Computed values

1. Pd₃IrPt₂Ge₃ [Pm], (010) biaxial strain, ε = -3%: PBEsol density of states within about 0.2 eV of the Fermi level 0.302 states/eV per atom, mean in-plane stress, positive in tension -6.674 GPa
2. hexagonal Pd2Ge [P-62m]: r2SCAN+rVV10 density of states within about 0.2 eV of the Fermi level 0.206 states/eV per atom
3. LuGe₂ [Cmmm], (100) biaxial strain, ε = -1%: PBEsol density of states within about 0.2 eV of the Fermi level 0.329 states/eV per atom, energy relative to the unstrained cell 1.606 meV/atom, mean in-plane stress, positive in tension -1.418 GPa
4. CoFe₂Ni [Cmmm]: revPBE density of states within about 0.2 eV of the Fermi level 0.899 states/eV per atom, mean Fermi velocity 2.982 10⁵ m/s, spin polarisation near the Fermi level -60.03 %, largest spin moment on one atom 2.670 μB